Formula	Space group	Case	Method	Remark	Solution energy at the highest saddle (against bulk Zn) [eV]
Zr	P6<sub>3</sub>/mmc, no. 194	Zn<sub>i</sub> diffusion	r²SCAN	not checked against measurements; a lower path may be missing	1.92